formula; system; theory; remark; interatomic distance from Al averaged over its first nearest neighbors (1NN) [Å]; displacement Δr of Al relative to the host lattice site [Å]; average first-shell distance around the replaced atom in the undoped lattice [Å]
CdTe (space group F-43m) doped with 9.0×10²⁰ cm⁻³ Al occupying 6.25% of the Cd sublattice; periodic array of neutral dopants, at the undoped r2SCAN+rVV10 lattice, site symmetry -43m; r2SCAN; not checked against measurements; 2.665; 0.00; 2.822